DFT results

* Ge4Se3S [P-1], Si substitutional on Se (Si_Se), atomically ordered alloy, substitution at the 2i Wyckoff site, 3 neighbouring Ge atoms, average site–Ge distance 2.57 Å: DD-RSH-CAM shortest Si–Ge separation, defect charge +4 2.45 angstrom, distance of the Si atom from the lattice site, charge +4 2.04 angstrom, shortest Si–Se separation, defect charge +2 2.43 angstrom, distance of the Si atom from the lattice site, charge +2 0.98 angstrom, shortest Si–Ge separation, defect charge 0 2.47 angstrom, distance of the Si atom from the lattice site, charge 0 0.19 angstrom